First-principles data

PBEsol gives BaAlBO3F2 in P-62c (-1.5% biaxial strain in the (0001) plane) an energy relative to the unstrained structure of 3.612 meV per atom and a direction-averaged in-plane stress σip (positive for tension) of -3.156 GPa.
PET-MAD-S 1.6 (machine-learned potential) predicts that HfZr6CN6 in No. 8 (+1.5% (100) biaxial strain, out-of-plane dimension fixed) has an energy relative to the unstrained structure of 8.771 meV per atom and a direction-averaged in-plane stress σip (positive for tension) of 7.420 GPa.
PBE gives FePtAs in No. 189 (-3.6% (0001) biaxial strain, out-of-plane dimension fixed) (remark: doubtful) an energy relative to the unstrained structure of 45.58 meV per atom.
CHGNet 0.3.0 (machine-learned potential) predicts that CsAgF3 in I4/mcm (+2.4% biaxial strain in the (001) plane) has an energy relative to the unstrained structure of 0.658 meV per atom and a direction-averaged in-plane stress σip (positive for tension) of 0.413 GPa.